Computed values

| formula | symmetry | case | method | remark | result | lab value |
|---|---|---|---|---|---|---|
| hexagonal GaLa₆Sb₂ | P6̄2m | - | SevenNet-l3i5 (machine-learned potential) | - | Voigt–Reuss–Hill shear modulus 13.76 GPa; Hill-averaged Young's modulus 38.22 GPa; C11 74.14 GPa; C12 50.60 GPa; C13 48.08 GPa; C33 72.03 GPa | - |
| SrAuAl4Ge2 | R-3m | - | rSCAN | - | DOS within ~0.4 eV of EF 0.181 states/eV per atom | - |
| hexagonal pentaniobium trisilicide | P6₃/mcm | tungsten incorporated on the silicon sublattice (WSi), 16.7% W substitution | r2SCAN-L | - | DOS within ~0.4 eV of EF 0.771 states/eV per atom | - |
| Ni5As2 | Ibam | (010) surface, 11.2 Å film | HSE12s | - | electron work function 4.54 eV | - |
| rhombohedral SnBi₂SrO₆ | R3 | neutral bismuth monovacancy (VBi) (site 1 of 2), supercell size: 30 atoms, reference: pure elements | PBEsol | doubtful: two programs disagree under PBEsol | ΔEf 4.80 eV | - |
| SnPbSe₂ | - | neutral lead on the selenium site (PbSe) (next to 3 Pb) in a sheet, supercell size: 36 atoms, reference: pure elements | rVV10 | doubtful | ΔEf 1.42 eV | - |
| rhombohedral Y₂CI₂ | R3̄m | neutral yttrium monovacancy (VY), 35-site supercell | r2SCAN0 | - | total spin moment per cell 3 μ_B; largest local spin magnetic moment μ_spin 0.373 μ_B | - |
| orthorhombic GaIn₄P₄Sb(100) surface | Imm2 | 8.4 Å slab | PBEsol | - | VBM depth below vacuum 4.60 eV | - |
| beta-Sr2SiO4 | P21/c | Ir substituting for Si, 1 in 4 | r2SCAN | - | calculated energy separation between the highest filled and lowest empty states 1.142 eV | - |
| Chevrel-phase Mo₃Se₄ | - | cadmium incorporated on the molybdenum sublattice (CdMo), site fraction 1/12 | HSE06 | doubtful: the cell isn't fully relaxed | calculated largest spacing between adjacent energy levels near the Fermi level 0.286 eV; calculated energy separation between the highest filled and lowest empty states 0.211 eV | undoped Mo3Se4 (Chevrel phase, R-3): band gap = 0 eV (a metal, no gap) |
| B8 magnesium telluride | - | rhodium incorporated on the magnesium sublattice (RhMg), site fraction 1/18 | revM11 | doubtful | calculated largest spacing between adjacent energy levels near the Fermi level 4.734 eV; calculated energy separation between the highest filled and lowest empty states 4.734 eV | undoped MgTe (phase not stated): band gap = 3.5 eV (approximate) |
| monoclinic CaP₂N₄ | Cc | - | DD-RSH-CAM | - | calculated largest spacing between adjacent energy levels near the Fermi level 6.191 eV; calculated energy separation between the highest filled and lowest empty states 6.191 eV | - |
| cubic IrFeTiHf(110) surface | F4̄3m | 4.4 Å slab | PBEsol | - | electron work function 4.14 eV | - |
| trigonal Bi₂PtSc₆ | P31m | neutral bismuth monovacancy (VBi), supercell size: 27 atoms, reference: pure elements | r2SCAN | - | ΔEf 3.43 eV | - |
| trigonal SnPb₅S₄Se₂(101̄0) surface | P3̄m1 | 10.9 Å slab | PET-OMat-S (machine-learned potential) | - | surface energy σ 0.33 J/m2 | - |
| cubic BiCu₃O₄ | Pm3̄n | chlorine incorporated on the oxygen sublattice (ClO), site fraction 1/16 | HSE06 | - | DOS within ~0.4 eV of EF 0.281 states/eV per atom | - |
| Pb4SSe3 | Cmmm | Te substituting for Se (site 1 of 2), 1 in 12 | r2SCAN | - | energy of substitution 0.57 eV | - |
| Sc3Ru2Al | P4/mmm | (110) surface, 9.1 Å film | optB88-vdW | doubtful: it includes the strain energy of another functional's geometry | surface energy σ 1.88 J/m2 | - |
| IrPd3Ge2Si2 | Pm | - | r2SCAN | - | DOS within ~0.4 eV of EF 0.244 states/eV per atom | - |
| orthorhombic InPt₂Ba₅ | Fmmm | germanium incorporated on the indium sublattice (GeIn), site fraction 1/4 | PBEsol | - | energy of substitution -0.30 eV | - |
| AgH4WNS4 | I-4 | Se substituting for N, 1 in 4 | r2SCAN+D3(BJ) | - | ⟨dNN⟩ (dopant site, 4-fold coordination) 1.852 angstrom; change in cell volume per atom 2.750 % | - |
| rhombohedral Al₄Co₂Ir(0001) surface | R3̄m | 6.5 Å slab | PBEsol+DMFT | - | calculated energy gap 0.00 eV | - |
| YPt2Al | P63/mmc | - | MACE-MPA-0 (machine-learned potential) | - | incompressibility 117 GPa | - |
| tetragonal Zr₂La₂O₅Te₂ | I4/mmm | - | PBEsol | - | ΔHf -2.92 eV per atom | - |